First-principles data

[r²SCAN] LaBiO2Se [P21/m]: shortest La–neighbor distance in the first coordination shell = 2.400 Å, longest La–X distance (X = first-shell neighbor) = 2.423 Å
[r²SCAN] La6AsP3Se2 [C2]: shortest La–neighbor distance in the first coordination shell = 2.984 Å, longest La–X distance (X = first-shell neighbor) = 3.128 Å
[r²SCAN] La3NOS2 [C2/m]: shortest La–neighbor distance in the first coordination shell = 2.261 Å, longest La–X distance (X = first-shell neighbor) = 2.484 Å
[HSE] ILaN2Th [P21/m]: shortest La–neighbor distance in the first coordination shell = 2.392 Å, longest La–X distance (X = first-shell neighbor) = 2.500 Å
[r²SCAN] H4La4S2SeTe [C2/m]: shortest La–neighbor distance in the first coordination shell = 2.357 Å, longest La–X distance (X = first-shell neighbor) = 2.410 Å